DFT results

Crystal, Symmetry, Functional, B_0 [GPa]
SrNaSb, "F-43m, #216", r²SCAN, 26
HfLa2O5, "Pnma, #62", r²SCAN, 123
K2LiCrH6, P-3m1, r²SCAN, 17
Fe2Nb, "P63/mmc, #194", r2SCAN+rVV10, 176
MnCuSbO4F2, "Pna21, #33", r2SCAN+U, 162
OsRe4C, "P-3m1, #164", r²SCAN, 411
Li3Mn4CuP4, P4/nmm, r²SCAN, 61
WMn4SiB2, I4/mcm, r²SCAN, 156
MoFeMgO4, "Imma, #74", r2SCAN+U, 174
CdTiN2, Pna21, r²SCAN, 150
MnMoGe, "Pnma, #62", r²SCAN, 162
SnFe7Nb4, "P-3m1, #164", GGA-PBEsol, 216